| Crystal | Symmetry | Case | Functional | Result |
|---|---|---|---|---|
| LiSrVO4 | P21/c | compare: mixture | DFT (PBEsol) | volume in PBEsol 13.37 Å³ per atom; formation energy in PBEsol -2.718 eV per atom |
| cubic perovskite CsMgH3 | - | start: HSE06 | G₀W₀@HSE06 | least direct gap by G0W0 from HSE06 6.35 eV; excess of the least direct gap over the band gap by G0W0 from HSE06 2.02 eV |